formula	space group	functional	remark	result
HfPdZn11	No. 12	r2SCAN	metallic, and in good metals electrons carry most of the heat	Pugh ratio (K/G) 2.04; longitudinal acoustic velocity 4.64 km s⁻¹; transverse elastic wave velocity v_t 2.53 km s⁻¹; average sound speed v_avg 2.82 km s⁻¹; Debye temperature 344 K; lower limit of lattice thermal conductivity 0.90 W/m-K
Ba8Pd2Pt3	No. 12	r2SCAN	-	Drude plasma energy ħΩ_p 1.65 eV; root mean square (RMS) electron velocity on the Fermi surface 3.22 ×10⁵ m/s; electrical resistivity times electron MFP 62.2 ×10⁻¹⁶ Ω m²; minimum plasma frequency 1.50 eV; largest principal plasma frequency 1.89 eV; ρ_0λ along the best axis 45.5 ×10⁻¹⁶ Ω m²
Mg2I3Br	No. 12	r2SCAN+rVV10 shifted to the HSE06 gap	-	RI (589 nm, ⊥ bc plane) 2.02; index of refraction for c-polarized light (589 nm) 2.06; refractive index along the b axis at 589 nm 2.06
Co2Ga	No. 139	r2SCAN	-	local magnetic moment on Co 1.74 μB; local magnetic moment on Ga -0.04 μB